Computed values

With r²SCAN, we obtain for Ba2Pa2O7 (Imma, #74) a distance to the next valence band of 0.04 eV.
With r²SCAN, we obtain for La3Ir7Ge2 (R-3m, #166) a unscreened plasma energy of free electrons of 2.51 eV, a least unscreened plasma energy over polarisations of 2.36 eV, a lowest plasmon of 12.51 eV, a plasmonic quality −ε1/ε2 at 633 nm of 0.11, a sunlight absorbed by an opaque piece of 38 % and a daylight through a 10 nm film of 17 %.
Calculations on CsCuSbSe3 (P21/m) with r²SCAN+rVV10 yield a quadrupole coupling size (Cu) of 22.6 MHz, a highest NQR line (Cu) of 12.5 MHz, a field gradient Vzz (Sb) of -1.20 ×10²¹ V/m², a field gradient's asymmetry (Sb) of 0.70, a quadrupole coupling size (Sb) of 15.7 MHz and a highest NQR line (Sb) of 4.36 MHz.
With r²SCAN, we obtain for Ti9C2N4 (P-3c1, #165) a volume of 11 Å³/atom.
With r²SCAN+rVV10, we obtain for the 121Sb Mössbauer parameters of YScSb2 (P4/mmm, #123) a mean isomer shift against InSb of 1.34 mm/s.
With r²SCAN+U, we obtain for Pb2Pu2O7 (Cm, #8) a formation energy of -2.4 eV/atom.
Calculations on CrRh4Pt (Pmmm, #47) with r²SCAN yield an elastic constant (C44) of 165 GPa, an elastic constant (C55) of 100 GPa and an elastic constant (C66) of 171 GPa.
Calculations on MgAu2(SO4)4 (Fdd2, #43) with r²SCAN yield a mean Bader basin volume (Mg) of 4.8 Å³, a mean Bader basin volume (Au) of 19.1 Å³, a mean Bader basin volume (S) of 3.6 Å³ and a mean Bader basin volume (O) of 15.3 Å³.
With r²SCAN, we obtain for Au3Sn2Ge (Cmc2_1, #36) a formation energy of 0.0 eV/atom.
With r²SCAN+rVV10, we obtain for TlPdPaSe3 (Cmcm, #63) a mean Bader charge (Tl) of 0.59 e, a mean Bader charge (Pd) of -0.17 e, a mean Bader charge (Pa) of 2.07 e and a mean Bader charge (Se) of -0.83 e.
With r²SCAN, we obtain for RbNa2NpO5 (Immm, #71) an energy above hull of 35 meV/atom, a cohesive energy of 4.77 eV/atom, a density of 5.21 g/cm³ and a formation energy with spin-orbit coupling of -2.422 eV/atom.
With r²SCAN, we obtain for Y2ScAu (Imm2, #44) an absorption of a small sphere in water (400 to 700 nm) of 24 μm²/μm³ and an absorption of a small sphere in water (700 to 1350 nm) of 7.0 μm²/μm³.